A (010) slab of Pd₂AsTe (space group No. 14) (16.1 Å film) was studied in MS-PBEl (remark: doubtful: it includes the strain energy of another functional's geometry), where its surface energy equals 0.67 J m-2.
Within HSE06, the (11-20) surface of Ti2AgAl3 (space group P3m1) (7.3 Å film) (remark: doubtful: it includes the strain energy of another functional's geometry) is found to have a surface energy of 1.43 J m-2.
Within LDA, a (100) slab of SrRuRhSi₂ (space group No. 119) (8.3 Å film) (remark: doubtful: it includes the strain energy of another functional's geometry) is found to have a surface energy of 2.03 J m-2.
Within r2SCAN, the (100) surface of LaIrRhAs2 (space group P4/nmm) (6.5 Å film) is found to have a surface energy of 1.13 J m-2.
Within PET-MAD-S 1.6 (machine-learned potential), a (010) slab of Y₂Cu₂Ga (space group No. 15) (8.1 Å film) is found to have a surface energy of 1.33 J m-2.
A (110) slab of Zr₃Fe₂Cu (space group No. 123) (4.4 Å film) was studied in PBEsol, where its surface energy equals 1.73 J m-2.
A (101̄1) slab of Co₇Pt₆ (space group No. 166) (12.1 Å film) was studied in PBEsol, where its surface energy equals 2.16 J m-2.
A (100) slab of Ba₂Ag₃Se₂S₂ (space group No. 139) (9.5 Å film) was studied in PBEsol, where its surface energy equals 0.43 J m-2.
A (001) slab of Li₂Cu₂TiS₄ (space group No. 121) (16.8 Å film) was studied in r2SCAN+rVV10, where its surface energy equals 0.56 J m-2.
A (010) slab of Cd₂HgO₃ (space group No. 44) (10.8 Å film) was studied in HSE06 (remark: doubtful: it includes the strain energy of another functional's geometry), where its surface energy equals 0.76 J m-2.
Within PET-OMat-S (machine-learned potential), a (110) slab of Ca₂NiCuSn₄ (space group No. 38) (7.8 Å film) is found to have a surface energy of 0.63 J m-2.
Within r2SCAN+SOC, a (010) slab of NbW₃Mo (space group No. 42) (6.7 Å film) (remark: doubtful: it includes the strain energy of another functional's geometry) is found to have a surface energy of 3.31 J m-2.
Within r2SCAN, a (100) slab of FrAuI₂Cl (space group No. 139) (12.2 Å film) is found to have a surface energy of 0.14 J m-2.
The (010) surface of Sc3Ta2NbC6 (space group C2/m) (9.5 Å film) was studied in SevenNet-l3i5 (machine-learned potential), where its surface energy equals 2.67 J m-2.
Within PET-OMAD-S (machine-learned potential), a (001) slab of NbW₆Mo₅ (space group No. 71) (6.7 Å film) is found to have a surface energy of 3.33 J m-2.
A (010) slab of Cu₂GeSSe₂ (space group No. 44) (11.5 Å film) was studied in BLYP (remark: doubtful: it includes the strain energy of another functional's geometry), where its surface energy equals 0.12 J m-2.